Calculated properties

tetragonal CuCaP (I41md, No. 109) by r²SCAN → interband contribution to ε_2 at 3 eV 12, interband contribution to ε_2 at 5 eV 7.3
LaRhAl6 (P4/mmm) by r²SCAN → interband contribution to ε_2 at 0.5 eV 57, interband contribution to ε_2 at 0.75 eV 53, interband contribution to ε_2 at 1 eV 36, interband contribution to ε_2 at 1.25 eV 26, interband contribution to ε_2 at 1.5 eV 25, interband contribution to ε_2 at 2 eV 21
orthorhombic SnZrMg14 (Amm2, No. 38) by r²SCAN → interband contribution to ε_2 at 0.5 eV 157, interband contribution to ε_2 at 0.75 eV 88, interband contribution to ε_2 at 1 eV 58, interband contribution to ε_2 at 1.25 eV 45, interband contribution to ε_2 at 1.5 eV 33, interband contribution to ε_2 at 2 eV 19
Pt6B (Fddd) by r²SCAN → interband contribution to ε_2 at 3 eV 10, interband contribution to ε_2 at 5 eV 7.2
Cu7Ag (I4/mmm) by r²SCAN → interband contribution to ε_2 at 3 eV 6.3, interband contribution to ε_2 at 5 eV 6.3
tetragonal SnLaOTe2 (P4/nmm, No. 129) by r2SCAN+rVV10 → interband contribution to ε_2 at 3 eV 6.2, interband contribution to ε_2 at 5 eV 8.4
tetragonal Sn8IrSr2 (P4/mmm, No. 123) by r²SCAN → interband contribution to ε_2 at 0.5 eV 104, interband contribution to ε_2 at 0.75 eV 92, interband contribution to ε_2 at 1 eV 78, interband contribution to ε_2 at 1.25 eV 54, interband contribution to ε_2 at 1.5 eV 40, interband contribution to ε_2 at 2 eV 24
orthorhombic Al3Ag5 (Pmm2, No. 25) by r²SCAN → interband contribution to ε_2 at 0.5 eV 77, interband contribution to ε_2 at 0.75 eV 57, interband contribution to ε_2 at 1 eV 47, interband contribution to ε_2 at 1.25 eV 31, interband contribution to ε_2 at 1.5 eV 25, interband contribution to ε_2 at 2 eV 14
tetragonal InAu5Sb (P4/mmm, No. 123) by r²SCAN → interband contribution to ε_2 at 3 eV 6.6, interband contribution to ε_2 at 5 eV 4.9
monoclinic Pt4Ni3Nb2 (C2/m, No. 12) by r²SCAN → interband contribution to ε_2 at 0.5 eV 76, interband contribution to ε_2 at 0.75 eV 45, interband contribution to ε_2 at 1 eV 37, interband contribution to ε_2 at 1.25 eV 41, interband contribution to ε_2 at 1.5 eV 34, interband contribution to ε_2 at 2 eV 32
rhombohedral PdY8Te4Se3 (R-3m, No. 166) by r2SCAN+rVV10 → interband contribution to ε_2 at 3 eV 4.8, interband contribution to ε_2 at 5 eV 9.1
tetragonal IrCsP (P4/nmm, No. 129) by r2SCAN+rVV10 → interband contribution to ε_2 at 3 eV 6.2, interband contribution to ε_2 at 5 eV 3.9